| crystal | space group | case | theory | remark | result |
|---|---|---|---|---|---|
| ZrNb3N4 | Pm-3m, #221 | - | PBEsol | - | mean atomic volume 11 Å^3/atom |
| ZnTl2Se4 | P-42m, #111 | - | PBEsol | - | mean atomic volume 28 Å^3/atom |
| chalcopyrite copper aluminum disulfide | - | - | r²SCAN+SOC | - | formation energy -1.0 eV/atom |
| MgHfN2 | I-42d, #122 | - | HSE06 | - | calculated smallest valence-to-conduction band gap at the same k-point 3.759 eV |
| Ca2Zn3S4Se | I-4m2 | - | r²SCAN+D4 | - | effective mass of electrons 0.29 m_e |
| TaMo7 | Cmmm | - | PBEsol | - | softest optical mode frequency at q = 0 (negative if unstable) 149.3 cm^-1; total EPC strength λ 0.323; electron MFP at 300 K 15.46 nm |
| L12 TaCo3 | Pm-3m | +1.6% biaxial strain in the (111) plane | HSE06 | - | near-Fermi-level density of states (DOS, window half-width ≈ 0.2 eV) 0.352 states/eV per atom; Fermi velocity averaged over the Fermi surface 4.356 10⁵ m/s; strain energy E_s 10.86 meV atom⁻¹; average in-plane stress (σ_xx + σ_yy)/2 (tensile > 0) 9.033 GPa |
| TiHf2B6 | P6/mmm | - | PET-OMAD-S (machine-learned potential) | - | mean atomic volume 9 Å^3/atom |
| BaSeI | Immm | - | TASK | doubtful | effective mass of electrons 1.22 m_e |
| MgZn2S3 | P-3m1, #164 | - | PBEsol | - | Voigt–Reuss–Hill shear modulus 51.48 GPa; polycrystalline Young's modulus (Hill) 130.2 GPa; single-crystal elastic constant C11 163.8 GPa; single-crystal elastic constant C12 59.16 GPa; single-crystal elastic constant C13 54.10 GPa |
| zinc blende Sn0.5Ge0.5 | - | biaxial ε_∥ = +4.5%, (001) plane | HSE06 | doubtful | calculated smallest valence-to-conduction band gap at the same k-point 0.549 eV |
| CaFeOS | Cmc21 | - | LDA | - | maximum local spin moment 2.925 μB |
| Ag2W3Mo3O16 | C2 | - | SevenNet-l3i5 (machine-learned potential) | - | mean atomic volume 13 Å^3/atom |
| BaSr2Cu6Ga3 | C2/m, #12 | - | PBEsol | doubtful | near-Fermi-level density of states (DOS, window half-width ≈ 0.4 eV) 0.539 states/eV per atom |
| AuGa2 | Ibam, #72 | - | HSE03 | - | near-Fermi-level density of states (DOS, window half-width ≈ 0.2 eV) 0.288 states/eV per atom |
| AuInSn2 | P4mm, #99 | - | HISS+SOC | doubtful: it relaxed to a cell whose proportions differ from the given one's by over 8% | mean atomic volume 24 Å^3/atom |